- S substituting for Mo at the coincidence interface of tetragonal MoSi2(110) with β-Si3N4(0001), 1 solute per 0.53 nm², 3:1 surface unit cell match, twist angle 29.9°, Si₃N₄ strain 3.1% and 2.8%: r2SCAN (remark: not checked against measurements; an idealized interface, with no sites tried inside the Si3N4; the fracture surfaces are metastable; includes a transfer of charge that parted faces wouldn't have) E_seg at the Si₃N₄ fracture surface vs. a bulk MoSi₂ substitutional site (negative = bound) -4.53 eV
- Cu substituting for Mo at the coincidence interface of tetragonal MoSi2(110) with Ti-terminated TiN(111), one solute atom per 0.71 nm², matched at 4:9 surface cells, rotated by 0.1°, TiN strained by 0.9% and 0.6%: r2SCAN (remark: not checked against measurements; an idealized interface, with no sites tried inside the TiN; the conductor would break within itself first) E_seg at the TiN fracture surface vs. a bulk MoSi₂ substitutional site (negative = bound) -1.58 eV
- Si substituting for Mo at the coincidence interface of tetragonal MoSi2(110) with Ru(0001), one antisite atom per 1.24 nm², matched at 7:19 surface cells, rotated by 4.2°, Ru strained by 1.6% and 1.3%: r2SCAN (remark: not checked against measurements; an idealized interface, with no sites tried inside the Ru; a lower structure may exist; a lower, rearranged form isn't counted; the conductor would break within itself first) free-surface segregation energy of an antisite atom from a substitutional site in bulk MoSi₂ to the MoSi₂ fracture surface (negative if bound) -4.94 eV
- Cl substituting for Mo at the coincidence interface of tetragonal MoSi2(110) with Si-terminated 3C-SiC(111), one solute atom per 0.71 nm², matched at 4:9 surface cells, rotated by 0.1°, SiC strained by -2% and -2.3%: r2SCAN (remark: not checked against measurements; an idealized interface, with no sites tried inside the SiC; includes a transfer of charge that parted faces wouldn't have) E_seg at the SiC fracture surface vs. a bulk MoSi₂ substitutional site (negative = bound) -8.22 eV
- Mo substituting for Si at the metastable form of the coincidence interface of tetragonal MoSi2(110) with O-terminated α-quartz SiO2(0001), interface supercell with 9:7 surface cells, twist 19°, SiO₂ strain components 4.4% and 4%, 1 antisite atom per 1.59 nm²: r2SCAN (remark: not checked against measurements; an idealized interface, with no sites tried inside the SiO2; the partner has distorted; the clean interface may be only metastable; the host has moments that may be an artifact; the conductor would break within itself first; the fracture surfaces are metastable; the bare oxygen-rich face may have a lower form) free-surface segregation energy of an antisite atom from a substitutional site in bulk MoSi₂ to the MoSi₂ fracture surface (negative if bound) -3.22 eV
- Cl_Mo substitutional defect at the coincidence-site interface of tetragonal-phase MoSi₂(110) and Ta-terminated WC-structured TaN(0001), 1 solute per 0.71 nm², 4:9 surface unit cell match, twist angle 0.1°, TaN strain 2.8% and 2.5%: r2SCAN (remark: not checked against measurements; an idealized interface, with no sites tried inside the TaN; the host has moments that may be an artifact; the conductor would break within itself first) free-surface segregation energy (substitutional, bulk MoSi₂ reference, solute on the MoSi₂ fracture face, negative = binding) -6.86 eV